orthorhombic InGaSe₂ (Pmm2, no. 25), 2D sheet, 1L nanosheet / r2SCAN+D3(BJ) / ionization energy 6.04 eV
tetragonal CaLa₂O₂ (I4/mmm, no. 139) / GGA-PBEsol / elastic constant C33 35.08 GPa / elastic constant C44 8.03 GPa / Poisson's ratio (Hill average) 0.276 / longitudinal speed of sound in a polycrystal 3.640 km/s / transverse speed of sound in a polycrystal 2.025 km/s / elastic Debye temperature 216.4 K
ScNiSn, (100) slab, around 10 angstroms thick, outermost tin swapped out for silicon / BEEF-vdW / density of states within about 0.2 eV of the Fermi level 0.588 states/eV per atom
Co2Ge3O8 (C2/m), (100) surface, 14.3 Å film / rigid-ion Morse (force field) / surface energy 0.86 J/m²